Calculated properties

At the r²SCAN+rVV10 level, Pt_6 cluster on the clean Ti-terminated TiN(111) surface (lowest-lying isomer found, unreacted with the support) (remark: this method missed its lab check; a larger cell may hold a lower, longer shape; the slab's magnetism may be an artefact; a cluster came too near its periodic image) shows an Eb = [n E_adatom/slab − E_cluster/slab − (n − 1) E_slab]/n of 0.17 eV, a ΔE for detaching one adatom to infinite separation on the surface of 0.15 eV, an excess energy per atom relative to the bulk metal of -1.18 eV, a mean adsorption energy per atom relative to free atoms (positive = exothermic) of 7.29 eV, an energy required to break up into separate 4- and 2-atom clusters on the surface of 0.34 eV and an energy required to break up into separate 3- and 3-atom clusters on the surface of 0.42 eV.